W(CO)6 over fluorinated rutile TiO2(110) bearing F at 5.2 nm⁻² in terminal and 5.2 nm⁻² in bridging sites, coverage 0.87 per nm², intact
functional: HSE06-D3//r2SCAN+rVV10
remark: not checked against measurements; the gap nearly closes, so it's sensitive to the cell and method; depends on the slab's thickness; the surface is metastable, as it has a lower form
energy of adsorption, negative when adsorption is favorable: -0.61 eV

amorphous oxide with a metal composition of In:Ga:Zn = 1:3:6, O atom (bonded to 3 Zn; 3.64 Å from the defect) at an O vacancy holding one H (charge +1; as H on metal; the missing O was bonded to 1 Ga and 3 Zn; nearest metals Ga at 1.8 Å, Zn at 2.0 Å, Zn at 2.3 Å, Zn at 2.8 Å and Ga at 3.4 Å)
functional: DFT-r2SCAN
remark: not checked against measurements; a learned potential made the glass; without the cell's charged background, about 0.2 eV higher per unit of positive charge; with the core hole its sign may differ
O 1s binding energy shift in the initial-state approximation, relative to the O mean in the pristine film: -0.67 eV
initial-state O 1s core-level shift (CLS) from the same atom's binding energy in the pristine structure: 0.17 eV

hafnium-doped InP (F-43m) with a dopant concentration of 6.1×10²⁰ atoms/cm³ (3.12% of the indium replaced), periodic array of neutral dopants, at the undoped r2SCAN+rVV10 lattice, no spin-orbit coupling
functional: TASK on r2SCAN geometries
remark: not checked against measurements; one dopant per cell can't show mixed charge states
number of free carriers each dopant contributes to the host bands: 0.00

short-circuited Mo(110)/wurtzite Al0.67Sc0.33N(0001)/Mo(110) capacitor, 8 cation planes thick, ordered alloy with zigzag chains of the rarer cation, bcc Mo strained to fit the film, single domain, with Ga in place of all the outermost cations at its top interface, at the top electrode
functional: PBEsol with a finer k-mesh on r2SCAN+rVV10 geometries
remark: the same calculation in r2SCAN+rVV10 missed its lab check; an interface reacted; includes any change in the interface's bonding
electron barrier with polarization pointing away from the electrode minus that with it pointing toward the electrode: -1.25 eV